Simulation summary

Task: estimate the PET-OMat-S (machine-learned potential) result for BaCuSn3 in No. 107.
Answer: lowest zone-center optical phonon frequency (negative if imaginary) 60.66 cm-1

Q: What does DFT (PBEsol) give for MgCd2HgTe4 in Pm (at 2 GPa)?
A: The V/N is 32.5 Å³ per atom.

Task: estimate the r2SCAN meta-GGA result for Hf2ZnN in R-3m.
Answer: resistivity ρ at 300 K 25.5 μΩ cm

Q: What does r2SCAN meta-GGA give for LiFeO6Cl in P312 (remark: doubtful)?
A: The effective mass of electrons is 4.01 m_e.

Task: estimate the PET-OMAD-S (machine-learned potential) result for Mg2HgZn2Te5 in R3m (at 0.5 GPa).
Answer: V/N 31.0 Å³ per atom

Task: estimate the HSE06 hybrid DFT result for Mg2BeHgTe4 in No. 111.
Answer: enthalpy of formation -0.68 eV per atom

Q: What does RPA@r2SCAN give for MgZnP in No. 12?
A: The enthalpy of formation is -0.43 eV per atom.

Q: What does PET-MAD-S 1.6 (machine-learned potential) give for MgGeAs2 in No. 33?
A: The G_H is 26.61 GPa, the Hill Young's modulus E_H is 69.07 GPa, the VRH Poisson's ratio is 0.297, the longitudinal sound velocity v_l (polycrystalline) is 4.736 km s⁻¹, the transverse acoustic velocity v_T in polycrystalline form is 2.543 km s⁻¹ and the Debye temperature from elastic wave velocities is 289.5 K.

Task: estimate the SCAN result for HfWRuC in No. 187 (lattice fixed to that of TiWRuC).
Answer: D(E) averaged from about 0.2 eV below to about 0.2 eV above E_F 0.384 states/eV per atom

Task: estimate the r2SCAN meta-GGA result for TaCuAl2 in No. 123.
Answer: enthalpy of formation -0.29 eV per atom

Task: estimate the DFT (PBEsol) result for Ca2AuZn3 in No. 166.
Answer: V/N 19.3 Å³ per atom

Q: What does r2SCAN meta-GGA give for SnGe in F-43m (+4.5% biaxial strain in the (001) plane)?
A: The D(E) averaged from about 0.2 eV below to about 0.2 eV above E_F is 0.048 states/eV per atom, the energy relative to the unstrained structure is 30.90 meV atom⁻¹ and the half-trace of the in-plane stress tensor (compression negative) is 3.536 GPa.

Task: estimate the MACE-MPA-0 (machine-learned potential) result for NbFe2Ni in No. 123 (under 2.5 GPa pressure).
Answer: lowest zone-center optical phonon frequency (negative if imaginary) 152.9 cm-1

Q: What does DFT (PBEsol) give for Ru2CuAl3 in P4/mmm (remark: without LO-TO splitting)?
A: The highest Γ-point phonon frequency is 376 cm-1.

Task: estimate the DFT (PBEsol) result for BeZn3SeTe3 in No. 8.
Answer: transverse acoustic velocity v_T in polycrystalline form 2.220 km s⁻¹ and Debye temperature from elastic wave velocities 252.2 K

Task: estimate the LAK result for Ni3PdZn4As4 in No. 215 (remark: doubtful: it includes the strain energy of another functional's geometry).
Answer: enthalpy of formation -0.20 eV per atom